Calculations on AuMg2Ac (Cmcm) with r2SCAN yield an average Bader volume of Ac of 31.6 Å3, an average Bader volume of Mg of 13.7 Å3 and an average Bader volume of Au of 46.2 Å3. Calculations on Pb3Cs4Cl10 (I4/mmm) with r2SCAN+rVV10 yield an average Bader volume of Cs of 42.1 Å3, an average Bader volume of Pb of 22.6 Å3 and an average Bader volume of Cl of 36.4 Å3. With r2SCAN+rVV10, we obtain for Mg(H2PO4)2·2H2O (P21/c) an average Bader volume of Mg of 4.7 Å3, an average Bader volume of H of 1.4 Å3, an average Bader volume of P of 2.8 Å3 and an average Bader volume of O of 16.1 Å3. With r2SCAN, we obtain for Cu3Ni (R-3m) an average Bader volume of Ni of 11.4 Å3 and an average Bader volume of Cu of 11.1 Å3. Calculations on Zn4PdNi2 (I4/mmm) with r2SCAN yield an average Bader volume of Ni of 13.3 Å3, an average Bader volume of Pd of 17.2 Å3 and an average Bader volume of Zn of 13.1 Å3. With r2SCAN+rVV10, we obtain for AuBa4I2Cl (P2/m) an average Bader volume of Ba of 31.5 Å3, an average Bader volume of Au of 49.4 Å3, an average Bader volume of I of 51.7 Å3 and an average Bader volume of Cl of 33.1 Å3. Calculations on Ba2MgIn7 (P-4m2) with r2SCAN yield an average Bader volume of Ba of 30.1 Å3, an average Bader volume of Mg of 10.0 Å3 and an average Bader volume of In of 32.5 Å3. Calculations on Zn2Ba2GeSi (P4mm) with r2SCAN yield an average Bader volume of Ba of 30.1 Å3, an average Bader volume of Zn of 16.7 Å3, an average Bader volume of Ge of 31.7 Å3 and an average Bader volume of Si of 31.2 Å3. With r2SCAN+rVV10, we obtain for C7H8O4 (P21/c) an average Bader volume of C of 7.2 Å3, an average Bader volume of H of 6.6 Å3 and an average Bader volume of O of 15.6 Å3. With r2SCAN, we obtain for RbTiO(AsO4) (Pna21) an average Bader volume of Rb of 26.0 Å3, an average Bader volume of Ti of 7.0 Å3, an average Bader volume of As of 7.7 Å3 and an average Bader volume of O of 15.5 Å3. Calculations on Na2Li3AuO4 (C2/m) with r2SCAN yield an average Bader volume of Na of 8.5 Å3, an average Bader volume of Li of 3.3 Å3, an average Bader volume of Au of 23.4 Å3 and an average Bader volume of O of 16.9 Å3. With r2SCAN, we obtain for Ag2CaF5 (Pbcn) an average Bader volume of Ag of 18.0 Å3, an average Bader volume of Ca of 11.5 Å3 and an average Bader volume of F of 14.9 Å3. With r2SCAN+rVV10, we obtain for Au4Ba3Sb2 (C2/m) an average Bader volume of Ba of 26.9 Å3, an average Bader volume of Au of 29.9 Å3 and an average Bader volume of Sb of 33.7 Å3. Calculations on Sr2InGa2 (C2/m) with r2SCAN yield an average Bader volume of Sr of 21.9 Å3, an average Bader volume of In of 31.7 Å3 and an average Bader volume of Ga of 33.1 Å3. Calculations on Sn3AlCa4 (Pmm2) with r2SCAN yield an average Bader volume of Ca of 16.3 Å3, an average Bader volume of Al of 36.6 Å3 and an average Bader volume of Sn of 45.8 Å3. With r2SCAN, we obtain for Pt3Hf2Sc (Pmmn) an average Bader volume of Sc of 10.5 Å3, an average Bader volume of Hf of 12.9 Å3 and an average Bader volume of Pt of 25.0 Å3. With r2SCAN, we obtain for SrMgSn (Pnma) an average Bader volume of Sr of 21.8 Å3, an average Bader volume of Mg of 9.4 Å3 and an average Bader volume of Sn of 57.7 Å3. With r2SCAN, we obtain for HfCrMn (Pm) an average Bader volume of Hf of 15.7 Å3, an average Bader volume of Cr of 15.7 Å3 and an average Bader volume of Mn of 16.3 Å3. Calculations on Ba2Au3In5 (Ibam) with r2SCAN yield an average Bader volume of Ba of 28.0 Å3, an average Bader volume of Au of 29.9 Å3 and an average Bader volume of In of 25.0 Å3. With r2SCAN+rVV10, we obtain for PtKCsSe2 (Imm2) an average Bader volume of Cs of 34.1 Å3, an average Bader volume of K of 23.0 Å3, an average Bader volume of Pt of 25.8 Å3 and an average Bader volume of Se of 32.2 Å3. Calculations on ScTi5 (P-62m) with r2SCAN yield an average Bader volume of Sc of 12.8 Å3 and an average Bader volume of Ti of 19.3 Å3. With r2SCAN, we obtain for AlCr2B2 MAB phase an average Bader volume of Cr of 10.7 Å3, an average Bader volume of Al of 7.1 Å3 and an average Bader volume of B of 9.2 Å3. Calculations on AgPt3Pd12 (P4/mmm) with r2SCAN yield an average Bader volume of Pd of 14.7 Å3, an average Bader volume of Pt of 16.9 Å3 and an average Bader volume of Ag of 14.9 Å3. Calculations on Y5Ge2Sb2 (Cmce) with r2SCAN+rVV10 yield an average Bader volume of Y of 17.2 Å3, an average Bader volume of Ge of 32.6 Å3 and an average Bader volume of Sb of 42.4 Å3.